DFT results

With MACE-MPA-0 (machine-learned potential), we obtain for RuAl2 in I4/mmm (-1% biaxial strain in the (001) plane) a lowest optical phonon at the zone centre (negative if imaginary) of 234.7 cm⁻¹. Calculations on BaSn2 in P-3m1 with DFT (PBEsol) yield a lowest optical phonon at the zone centre (negative if imaginary) of 89.65 cm⁻¹. Calculations on wurtzite CdSe (applied [112̄0]–[11̄00] shear of +2.25%) with DFT (PBEsol) yield a lowest optical phonon at the zone centre (negative if imaginary) of 30.30 cm⁻¹. With PET-OMAD-S (machine-learned potential), we obtain for In3GaSbP3 in R3m (-0.5% biaxial strain in the (0001) plane) a lowest optical phonon at the zone centre (negative if imaginary) of 50.27 cm⁻¹. Calculations on AlGa₂In₃As₆ in C2 with DFT (PBEsol) yield a lowest optical phonon at the zone centre (negative if imaginary) of 57.53 cm⁻¹. Calculations on TiSiC₂ in P3m1 with DFT-LDA yield a lowest optical phonon at the zone centre (negative if imaginary) of 61.09 cm⁻¹. With r2SCAN meta-GGA, we obtain for ordered Sn₀.₁₂₅Si₀.₈₇₅ in Pmm2 a lowest optical phonon at the zone centre (negative if imaginary) of 87.66 cm⁻¹. With DFT (PBEsol), we obtain for layered CrLiO₂ (remark: not the ground state) a lowest optical phonon at the zone centre (negative if imaginary) of 229.8 cm⁻¹. With PET-OMat-S (machine-learned potential), we obtain for MnFePdPt in Pmm2 (remark: not the ground state) a lowest optical phonon at the zone centre (negative if imaginary) of 98.18 cm⁻¹. With DFT (PBEsol), we obtain for zinc-blende Si₀.₅Ge₀.₅ in F4̄3m (-1.5% (001) biaxial strain) a lowest optical phonon at the zone centre (negative if imaginary) of 412.6 cm⁻¹. With DFT (PBEsol), we obtain for LiScSTe in Pmm2 a lowest optical phonon at the zone centre (negative if imaginary) of 76.08 cm⁻¹. Calculations on KPb2PCl2 in P-6m2 (at 2 GPa) with PET-MAD-S 1.6 (machine-learned potential) yield a lowest optical phonon at the zone centre (negative if imaginary) of 42.63 cm⁻¹. Calculations on BaNi2AsP in I4mm with MACE-MPA-0 (machine-learned potential) yield a lowest optical phonon at the zone centre (negative if imaginary) of 49.34 cm⁻¹. With MACE-MPA-0 (machine-learned potential), we obtain for CaBGeP in P4/nmm a lowest optical phonon at the zone centre (negative if imaginary) of 44.39 cm⁻¹. Calculations on Ge3S2Se in P-3m1 with AM05 yield a lowest optical phonon at the zone centre (negative if imaginary) of -89.76 cm⁻¹. Calculations on CaMgFeH6 in F-43m (+1.5% biaxial strain in the (110) plane, other dimensions held) with SevenNet-0 (machine-learned potential) yield a lowest optical phonon at the zone centre (negative if imaginary) of -320.9 cm⁻¹.